| formula | space group | case | theory | remark | result |
|---|---|---|---|---|---|
| barium strontium chromium oxide Ba2SrCr2O8 | R3m, rhombohedral | neutral Cr vacancy defect (site 1 of 2), 26 atoms per supercell | r2SCAN+rVV10 | - | N(E) within ~0.4 eV of E_F 0.406 states/eV per atom; spin polarization ratio near the Fermi energy 46.26 %; total spin magnetic moment of the cell 5.614 μ_B; largest atomic spin magnetic moment 0.960 μ_B |
| Ru-Pt compound RuPt5 | Amm2, orthorhombic | - | r²SCAN | doubtful: a missing or small moment may come from starting with too little spin, or none | N(E) within ~0.4 eV of E_F 1.537 states/eV per atom |
| ScRhPt2 | P4/mmm | Ta substituting for Sc, 1 in 8 | GGA-PBEsol | - | N(E) within ~0.4 eV of E_F 0.734 states/eV per atom |
| BaPd2Al | R-3m | Zn substituting for Al, 1 in 8 | HSE | - | N(E) within ~0.4 eV of E_F 0.386 states/eV per atom |
| strontium palladium silicide SrPd6Si4 | P-6m2, hexagonal | - | GGA-PBEsol | - | N(E) within ~0.4 eV of E_F 0.377 states/eV per atom |
| magnesium tungsten oxide MgW2O6 | Pmn2_1, orthorhombic | - | HISS | doubtful: the cell isn't fully relaxed | N(E) within ~0.4 eV of E_F 0.263 states/eV per atom |
| ε-Co3N | - | - | HSE | doubtful: the cell isn't fully relaxed | N(E) within ~0.4 eV of E_F 0.204 states/eV per atom; spin polarization ratio near the Fermi energy -69.06 %; largest atomic spin magnetic moment 2.110 μ_B |
| monoclinic P2W | - | Cl atom occupying a P lattice site (6-fold site), substituted fraction x = 1/24 | optPBE-vdW | - | N(E) within ~0.4 eV of E_F 0.385 states/eV per atom |